Compound & Space group & Method & Result \\
\hline
AgGe2Te3 & P-3m1, no. 164 & r²SCAN+rVV10 & atomic volume 25 Å³/atom \\
Mg3ZnTe4 & P-43m & HSE06 & computed energy band gap 2.8 eV \\
Zr2NiGe2 & C2/m, no. 12 & r²SCAN & computed energy band gap 0.0 eV \\
CsLiSe & P4/nmm & r²SCAN & net magnetization 0.0 μB/atom \\